{"formula": "C3H10Cl2N2Pd", "sg": "Pbcm", "xc": "r²SCAN+rVV10", "field gradient Vzz (N) [×10²¹ V/m²]": -3.06, "field gradient's asymmetry (N)": 0.74, "quadrupole coupling size (N) [MHz]": 1.51, "highest NQR line (N) [MHz]": 1.42, "field gradient Vzz (Cl) [×10²¹ V/m²]": 14.5, "field gradient's asymmetry (Cl)": 0.20}
{"formula": "Ra2PbF6", "sg": "Immm", "xc": "r²SCAN", "field gradient Vzz (Ra) [×10²¹ V/m²]": -4.67, "field gradient's asymmetry (Ra)": 0.03, "field gradient Vzz (Pb) [×10²¹ V/m²]": -2.68, "field gradient's asymmetry (Pb)": 0.21}
{"formula": "Ni5Zn4Al", "sg": "P4/mmm", "xc": "r²SCAN", "field gradient Vzz (Al) [×10²¹ V/m²]": -0.29, "field gradient's asymmetry (Al)": 0.00, "quadrupole coupling size (Al) [MHz]": 1.01, "highest NQR line (Al) [MHz]": 0.303}
{"formula": "HfPtAl", "sg": "P-62m", "xc": "r²SCAN", "field gradient Vzz (Hf) [×10²¹ V/m²]": 15.3, "field gradient's asymmetry (Hf)": 0.91, "quadrupole coupling size (Hf) [MHz]": 1244, "highest NQR line (Hf) [MHz]": 243, "field gradient Vzz (Al) [×10²¹ V/m²]": 0.52, "field gradient's asymmetry (Al)": 0.86}